Computed values

PBEsol predicts that vacancy-mediated oxygen diffusion on the nitrogen sublattice in boron nitride (BN) [#216] (path: the lowest for long-range travel, charge +2) (remark: the pair may not be bound; a rival form or path lies close; not checked against measurements) has a volume of migration, defined as +∂E<sub>m</sub>/∂p of 4.3 Å^3, a dE_m/dε for in-plane biaxial strain, (001) plane (ε > 0 in tension, min. over orientations) of -348 meV/%, a biaxial strain sensitivity of the activation energy for migration, (001) plane, tension positive, signed maximum over orientations of 131 meV/%, a (∂E<sub>m</sub>/∂ε)_min over orientations, uniaxial stress along [110], tension positive of -215 meV/% and a highest change in migration barrier per unit tensile strain over all orientations, uniaxial stress along [110] of 165 meV/%.